First-principles data

Compound	Symmetry	Method	Wavenumber of the lowest-lying optical phonon at the Brillouin zone centre (negative if imaginary) [cm-1]
monoclinic Sc2AlN3	C2/m, No. 12	DFT-r2SCAN	89.19